With MN15-L, we obtain for Zr₈In₂C₃N₃ (P3̄m1) an average DOS within approximately ±0.4 eV of the Fermi level of 0.260 states/eV per atom. With MACE-MPA-0 (machine-learned potential), we obtain for Zr₄V₈W₄CN₇ (Fmm2) a bulk modulus of 249 GPa. Calculations on a Ni_{Ru} center in Sr₂RuNbO₆ (Fm3̄m) (1 in 4) with PBEsol+DMFT yield a maximum long-time d-shell magnetic moment in the paramagnetic phase of 1.757 Bohr magnetons and a largest instantaneous d-shell magnetic moment of 1.824 Bohr magnetons. Calculations on a (112̄0)-oriented surface of MgSc₂O (R3m) (4.8 Å film) with GGA-PBEsol yield a surface energy σ of 1.27 J/m2. With HSE06 hybrid DFT, we obtain for a (100)-oriented film of SrPd₂InSn (about 9 Å thick (on the ordered crystal's own axes), with Si for the outermost Sn) an electron work function of 3.58 eV. With r2SCAN meta-GGA, we obtain for a (112̄0)-oriented surface of CrN (P6₃/mmc) (6.6 Å film) (remark: doubtful) an electron work function of 4.33 eV. With GGA-PBEsol, we obtain for a Zr_{Hf} center in ordered HfGa₀.₅Al₁.₅ (R3̄m) (1 in 8) an average DOS within approximately ±0.4 eV of the Fermi level of 0.362 states/eV per atom. Calculations on a (110)-oriented surface of Sc₅Ni₄Zn (P4/mmm) (6.7 Å film) with SevenNet-0 (machine-learned potential) yield a surface energy σ of 1.18 J/m2. Calculations on a (010)-oriented surface of Ga₂GeO₅ (Cmcm) (9.8 Å film) with HSE06 hybrid DFT yield a calculated bandgap of 4.06 eV. Calculations on a neutral Br_{Nb} center in Fr₂NbSeBr₅ (I4mm) (36-atom cell, from the pure elements) with HSE06 hybrid DFT (remark: doubtful: it includes the strain energy of another functional's geometry) yield a formation energy E_f of 8.20 eV. With GGA-PBEsol, we obtain for La₄RuAu (C2/c) a θD^el of 143.5 K. Calculations on ordered Hf₀.₅Zr₀.₅W₂ (F4̄3m) with HSE12s yield an average DOS within approximately ±0.4 eV of the Fermi level of 0.332 states/eV per atom.